monoclinic Ag2CO3, V_{Ag}, in equilibrium with the phases into which the crystal would decompose / r2SCAN with HSE06 band edges / defect formation energy ΔHD,q (q = 0, EF = EV) 1.22 eV / defect formation energy ΔHD,q (q = -1, EF = EV) 1.33 eV
D023 Al3Hf, (101) slab, top layer half a plane of Al, then Al and Hf / r²SCAN / workfunction 4.23 eV
MgScRhO4 (magnesium scandium rhodium oxide) (space group Imma, no. 74), (110) slab, top layer half a plane of Mg, then 2 O / r²SCAN / surface energy γ 1.56 J/m2
Ta2Ni21B6 (space group Fm-3m), dilute Al solute / r²SCAN (remark: it replaces Ta) / enthalpy of solution at saturation 0.03 eV / ΔV on adding the solute -2.5 Å³ per solute atom